Relaxed structures from a DFT study of these cases:
- a layer of atomic F on the Ru/Si-terminated CsCl-type RuSi(110) surface; 9.6 F atoms/nm²
- subsurface interstitial F under the Ru/Si-terminated CsCl-type RuSi(110) surface
- inward diffusion of F at the Ru/Si-terminated CsCl-type RuSi(110) surface
- outward diffusion of F at the Ru/Si-terminated CsCl-type RuSi(110) surface
- the transition state for diffusion of F into the Ru/Si-terminated CsCl-type RuSi(110) surface

They can include metastable forms, forms that only their symmetry keeps from distorting, and reference structures, such as a clean host or a free molecule. Many lattices were held, and may come from another functional. Learned potentials proposed many of the starting structures, and made any amorphous part.

A slab (7 F, 36 Ru and 36 Si atoms), relaxed in rev-vdW-DF2 with the first 24 atoms held:
79
Lattice="8.7915 0 0 -2.9305 8.2887 0 0 0 23.9" pbc="T T F"
Ru 4.396 0 5.5
Si 1.954 0.691 5.5
Ru -0.488 1.381 5.5
Si 5.861 2.072 5.5
Ru 3.419 2.763 5.5
Si 0.977 3.454 5.5
Ru -1.465 4.144 5.5
Si 4.884 4.835 5.5
Ru 2.442 5.526 5.5
Si 0 6.216 5.5
Ru -2.442 6.907 5.5
Si 3.907 7.598 5.5
Si 0 0 7.572
Ru 6.349 0.691 7.572
Si 3.907 1.381 7.572
Ru 1.465 2.072 7.572
Si -0.977 2.763 7.572
Ru 5.373 3.454 7.572
Si 2.93 4.144 7.572
Ru 0.488 4.835 7.572
Si -1.954 5.526 7.572
Ru 4.396 6.216 7.572
Si 1.954 6.907 7.572
Ru -0.489 7.598 7.572
Si 5.849 2.069 9.63
Ru 3.407 2.758 9.621
Ru -1.428 4.167 9.623
Si 4.863 4.853 9.624
Ru 2.422 5.517 9.621
Ru -2.425 6.924 9.644
Ru 1.468 8.277 9.599
Si 1.959 0.693 9.661
Ru 8.3 1.386 9.674
Si 0.988 3.456 9.673
Si 0.014 6.226 9.664
Si 3.876 7.591 9.663
Si 3.873 1.293 11.581
Ru 5.387 3.522 11.561
Si 7.781 2.773 11.716
Si 2.896 4.213 11.718
Si 6.828 5.517 11.717
Ru 4.343 6.233 11.667
Ru -0.426 7.612 11.749
Si -2.917 8.252 11.699
Ru 6.222 0.693 11.759
Ru 1.544 2.105 11.772
Ru 0.516 4.853 11.761
Si 1.945 6.906 11.932
F 4.297 2.47 13.331
Ru 8.306 1.33 13.575
Ru 7.258 4.114 13.643
Ru 6.334 6.874 13.599
Si 0.778 3.433 13.811
Si 3.943 7.56 13.845
Si 6.054 2.03 13.934
Si 4.949 4.911 13.923
Ru 2.553 5.491 13.869
Si 1.853 0.564 13.989
Si -0.068 6.12 14.011
Ru 1.315 8.143 14.181
Ru 2.808 2.77 14.859
Ru 6.544 0.691 15.811
Ru 0.464 4.611 15.801
Ru 0.727 1.728 15.867
Ru 5.478 3.465 15.866
Ru 4.626 6.248 15.874
Ru -1.049 7.349 15.873
Si 2.312 6.906 16.039
Si 4.257 1.375 16.263
Si 3.298 4.335 16.553
Si 6.913 5.266 16.673
Si 7.641 2.791 16.792
Si 5.687 8.138 16.994
F 1.457 6.625 17.428
F 3.585 0.927 17.678
F 2.725 4.212 18.066
F -1.812 5.378 18.303
F 7.601 2.73 18.418
F 5.671 8.101 18.61

A slab (7 F, 36 Ru and 36 Si atoms), relaxed in rev-vdW-DF2 with the first 24 atoms held:
79
Lattice="8.7915 0 0 -2.9305 8.2887 0 0 0 23.9" pbc="T T F"
Ru 4.396 0 5.5
Si 1.954 0.691 5.5
Ru -0.488 1.381 5.5
Si 5.861 2.072 5.5
Ru 3.419 2.763 5.5
Si 0.977 3.454 5.5
Ru -1.465 4.144 5.5
Si 4.884 4.835 5.5
Ru 2.442 5.526 5.5
Si 0 6.216 5.5
Ru -2.442 6.907 5.5
Si 3.907 7.598 5.5
Si 0 0 7.572
Ru 6.349 0.691 7.572
Si 3.907 1.381 7.572
Ru 1.465 2.072 7.572
Si -0.977 2.763 7.572
Ru 5.373 3.454 7.572
Si 2.93 4.144 7.572
Ru 0.488 4.835 7.572
Si -1.954 5.526 7.572
Ru 4.396 6.216 7.572
Si 1.954 6.907 7.572
Ru -0.489 7.598 7.572
Si 1.94 0.681 9.646
Ru -0.478 1.384 9.605
Si 5.882 2.075 9.645
Ru 7.317 4.141 9.611
Si 4.903 4.848 9.646
Ru 2.422 5.516 9.635
Ru -2.435 6.909 9.596
Si 3.924 7.6 9.637
Ru 1.448 8.285 9.631
Ru 3.44 2.767 9.656
Si 0.957 3.447 9.656
Si -0.021 6.208 9.659
Ru 6.376 0.705 11.651
Si 3.893 1.368 11.723
Ru 1.432 2.051 11.688
Ru 5.462 3.487 11.737
Si 2.936 4.126 11.701
Ru 0.424 4.805 11.697
Ru 4.438 6.234 11.652
Si 1.965 6.933 11.673
Ru -0.549 7.578 11.695
Si -0.964 2.757 11.813
Si -1.951 5.534 11.825
Si 5.853 8.281 11.76
Ru 2.45 5.548 13.544
Ru 3.425 2.758 13.611
Ru 1.473 8.273 13.587
Ru 8.257 1.385 13.779
Si 5.814 2.054 13.771
Si 1.051 3.435 13.805
Si 4.839 4.803 13.789
Si 0.033 6.258 13.845
Ru 6.32 6.84 13.823
Si 1.959 0.701 13.901
Si 3.896 7.596 13.886
Ru -1.311 4.178 14.022
Ru 1.634 2.204 15.74
Ru 5.245 3.374 15.746
Ru 1.072 5.015 15.683
Ru -0.224 7.652 15.732
Ru 6.102 0.637 15.793
Ru 4.08 6.075 15.793
Si 7.562 2.523 15.935
Si 6.42 5.512 15.922
Si 3.867 1.419 16.584
Si 3.051 3.992 16.692
Si 1.893 7.013 16.722
F 0.452 0.141 17.238
Si 4.75 7.88 17.226
F -0.438 2.884 17.347
F -1.5 5.765 17.301
F 3.704 1.334 18.21
F 2.966 4.04 18.315
F 1.787 6.916 18.339
F 4.523 7.727 18.807

A slab (7 F, 36 Ru and 36 Si atoms), relaxed in rev-vdW-DF2 with the first 24 atoms held:
79
Lattice="8.7915 0 0 -2.9305 8.2887 0 0 0 23.9" pbc="T T F"
Ru 4.396 0 5.5
Si 1.954 0.691 5.5
Ru -0.488 1.381 5.5
Si 5.861 2.072 5.5
Ru 3.419 2.763 5.5
Si 0.977 3.454 5.5
Ru -1.465 4.144 5.5
Si 4.884 4.835 5.5
Ru 2.442 5.526 5.5
Si 0 6.216 5.5
Ru -2.442 6.907 5.5
Si 3.907 7.598 5.5
Si 0 0 7.572
Ru 6.349 0.691 7.572
Si 3.907 1.381 7.572
Ru 1.465 2.072 7.572
Si -0.977 2.763 7.572
Ru 5.373 3.454 7.572
Si 2.93 4.144 7.572
Ru 0.488 4.835 7.572
Si -1.954 5.526 7.572
Ru 4.396 6.216 7.572
Si 1.954 6.907 7.572
Ru -0.489 7.598 7.572
Ru -0.483 1.38 9.616
Si 5.862 2.078 9.647
Ru 3.431 2.765 9.624
Si 0.976 3.451 9.634
Ru 7.307 4.138 9.598
Ru 2.458 5.534 9.616
Si -0.011 6.215 9.641
Ru -2.426 6.915 9.615
Si 3.913 7.599 9.648
Ru 1.43 8.278 9.637
Si 1.949 0.691 9.65
Si 4.891 4.839 9.652
Ru 6.338 0.694 11.647
Ru 0.456 4.826 11.618
Ru 1.481 2.071 11.671
Si -0.971 2.768 11.723
Ru 5.393 3.463 11.696
Si 2.936 4.114 11.715
Ru 4.446 6.236 11.668
Si 1.951 6.933 11.713
Si 3.925 1.401 11.773
Si 6.832 5.529 11.764
Ru -0.549 7.584 11.751
Si 5.849 8.276 11.751
Ru 2.427 5.517 13.555
Ru 4.415 0.003 13.676
Ru 8.303 1.36 13.654
Ru 3.432 2.787 13.701
Ru -1.429 4.193 13.706
Si 1.976 0.726 13.835
Si 0.981 3.467 13.783
Si 0.06 6.209 13.774
Si 3.86 7.606 13.844
Si 5.844 2.087 13.867
Si 4.863 4.826 13.853
Ru 6.241 6.876 13.925
Ru 6.419 0.749 15.744
Ru 0.649 4.886 15.735
Ru 3.943 6.085 15.703
Ru -0.463 7.62 15.733
Ru 1.408 2.068 15.755
Ru 5.485 3.516 15.752
Si -1.732 5.509 15.906
Si 8.729 0.023 15.979
Si -0.833 2.827 16.368
Si 2.907 3.922 16.365
Si 1.811 7.095 16.385
Si 3.01 1.101 17.236
F 4.62 1.682 17.271
F 6.378 5.345 17.421
F 5.56 7.903 17.567
F 7.706 2.831 17.989
F 3.235 3.987 17.984
F 2.079 7.257 18.006
F 2.762 0.956 18.811

A slab (7 F, 36 Ru and 36 Si atoms), relaxed in rev-vdW-DF2 with the first 24 atoms held:
79
Lattice="8.7915 0 0 -2.9305 8.2887 0 0 0 23.9" pbc="T T F"
Ru 4.396 0 5.5
Si 1.954 0.691 5.5
Ru -0.488 1.381 5.5
Si 5.861 2.072 5.5
Ru 3.419 2.763 5.5
Si 0.977 3.454 5.5
Ru -1.465 4.144 5.5
Si 4.884 4.835 5.5
Ru 2.442 5.526 5.5
Si 0 6.216 5.5
Ru -2.442 6.907 5.5
Si 3.907 7.598 5.5
Si 0 0 7.572
Ru 6.349 0.691 7.572
Si 3.907 1.381 7.572
Ru 1.465 2.072 7.572
Si -0.977 2.763 7.572
Ru 5.373 3.454 7.572
Si 2.93 4.144 7.572
Ru 0.488 4.835 7.572
Si -1.954 5.526 7.572
Ru 4.396 6.216 7.572
Si 1.954 6.907 7.572
Ru -0.489 7.598 7.572
Ru 8.292 1.376 9.598
Si 5.889 2.086 9.643
Ru 3.431 2.775 9.647
Ru -1.464 4.148 9.595
Si 4.913 4.841 9.647
Ru 2.418 5.528 9.633
Si -0.032 6.204 9.644
Ru 6.345 6.902 9.601
Si 3.923 7.602 9.645
Ru 4.416 0.009 9.659
Si 1.926 0.663 9.662
Si 0.94 3.459 9.66
Si 3.89 1.384 11.643
Ru 4.413 6.227 11.649
Ru 6.442 0.718 11.727
Ru 1.389 2.034 11.664
Ru 5.494 3.499 11.709
Si 2.914 4.188 11.667
Ru 0.425 4.775 11.69
Si 1.872 6.89 11.736
Ru -0.542 7.585 11.663
Si -0.956 2.741 11.804
Si -2.92 8.263 11.803
Si -1.898 5.517 11.876
Ru 3.422 2.783 13.488
Ru 4.412 0.093 13.598
Ru 2.424 5.553 13.598
Si 2.033 0.694 13.734
Si 5.883 2.066 13.8
Si 1 3.583 13.792
Si 4.767 4.787 13.792
Ru 6.204 6.841 13.82
Si 3.867 7.533 13.783
Ru -0.323 1.369 14.008
Ru 7.265 4.046 14.119
Si 0.646 6.858 15.105
Ru 1.984 2.26 15.636
F -1.021 6.877 15.562
Ru 6.266 0.628 15.728
Ru 4.873 3.131 15.786
Ru 4.137 6.024 15.804
Si -0.337 2.865 15.978
Ru 1.188 4.837 15.951
Si 5.441 8.052 16.004
Si 6.255 4.957 16.195
Ru 3.642 0.641 16.305
Si 3.101 4.011 17.044
Si 2.234 7.089 17.018
F 0.607 0 17.25
F -0.826 2.679 17.534
F -1.737 5.341 17.55
Si 5.26 1.693 17.604
F 2.296 6.841 18.623
F 3.15 3.987 18.664
F 5.594 1.776 19.168

A slab (7 F, 36 Ru and 36 Si atoms), relaxed in rev-vdW-DF2 with the first 24 atoms held:
79
Lattice="8.7915 0 0 -2.9305 8.2887 0 0 0 23.9" pbc="T T F"
Ru 4.396 0 5.5
Si 1.954 0.691 5.5
Ru -0.488 1.381 5.5
Si 5.861 2.072 5.5
Ru 3.419 2.763 5.5
Si 0.977 3.454 5.5
Ru -1.465 4.144 5.5
Si 4.884 4.835 5.5
Ru 2.442 5.526 5.5
Si 0 6.216 5.5
Ru -2.442 6.907 5.5
Si 3.907 7.598 5.5
Si 0 0 7.572
Ru 6.349 0.691 7.572
Si 3.907 1.381 7.572
Ru 1.465 2.072 7.572
Si -0.977 2.763 7.572
Ru 5.373 3.454 7.572
Si 2.93 4.144 7.572
Ru 0.488 4.835 7.572
Si -1.954 5.526 7.572
Ru 4.396 6.216 7.572
Si 1.954 6.907 7.572
Ru -0.489 7.598 7.572
Ru 8.289 1.373 9.614
Ru 3.415 2.758 9.637
Ru 7.321 4.147 9.591
Si 4.9 4.84 9.649
Ru 2.436 5.529 9.609
Si -0.012 6.207 9.645
Ru -2.44 6.909 9.604
Ru 4.443 0.013 9.662
Si 1.929 0.687 9.663
Si 5.89 2.08 9.656
Si 0.946 3.445 9.664
Si 3.918 7.603 9.65
Ru 0.464 4.771 11.627
Ru 4.398 6.224 11.643
Ru -0.52 7.644 11.628
Si 3.891 1.384 11.681
Ru 1.384 2.041 11.706
Ru 5.445 3.472 11.683
Si 2.907 4.142 11.658
Si 6.799 5.527 11.696
Ru 6.451 0.719 11.786
Si 1.885 6.906 11.768
Si -2.915 8.261 11.814
Si -0.968 2.783 11.859
Ru 3.429 2.778 13.542
Ru 2.508 5.506 13.608
Ru 4.426 0.114 13.67
F -0.474 6.008 13.714
Si 1.998 0.635 13.839
Si 1.065 3.536 13.849
Si 4.811 4.797 13.815
Si 5.89 2.027 13.902
Ru 6.106 6.915 13.914
Si 3.818 7.623 13.884
Ru -0.32 1.419 14.055
Ru 7.183 3.979 14.089
Si 0.707 6.536 14.741
Ru 2.059 2.286 15.743
Ru 4.917 3.269 15.781
Ru 6.21 0.654 15.886
Ru 4.062 6.114 15.856
Si -0.383 2.876 15.97
Si 6.307 5.256 16.012
Ru -0.409 7.989 16.037
Si 5.499 8.043 15.995
Ru 1.04 4.82 16.116
Si 4.068 1.296 16.896
Si 1.987 7.14 16.929
Si 3.101 4.166 17.014
F 7.732 2.504 17.429
F -1.682 5.489 17.43
F -2.346 8.244 17.376
F 4.038 1.445 18.518
F 1.798 6.949 18.534
F 3.119 4.144 18.633
